DFT results

When Ga-site Li adjacent to Ga-site Ca (LiGa–CaGa) in β-Ga2O3 (C2/m, #12) (charge -2, spin 1/2, on the Ga site with 4 O at a mean 1.84 Å and the Ga site with 6 O at a mean 2.00 Å, about C1 symmetry, nucleus: Ga with 6 O at 1.93 to 2.03 Å, 1.93 Å from the atom with the most spin) is calculated with HSE06 hybrid DFT (remark: the isotropic part lacks core polarization), the A_iso(⁶⁹Ga) is -85.1 MHz and the ⁶⁹Ga anisotropic hyperfine parameter b (A∥ = a + 2b) is -0.82 MHz.